First-principles data

the study of adsorption in BEEF-vdW (on RPBE's structures) run on (10-11)-oriented BeTaB surface [No. 187] finished: spread of the adsorption energy of O over BEEF-vdW's ensemble = 0.31 eV
the study of adsorption in BEEF-vdW (on RPBE's structures) run on (010)-oriented PtNd surface [No. 63] finished: spread of the adsorption energy of O over BEEF-vdW's ensemble = 0.35 eV